According to r2SCAN, a B_Si substitutional defect at the Σ5 (310)[001] symmetric tilt GB in CoSi2 (fluorite) (solute on the roomiest Si site, 0.89 nm² of boundary per solute atom) (remark: not checked against measurements) has an E_seg relative to a substitutional site in bulk CoSi2 (negative if bound) of -1.00 eV.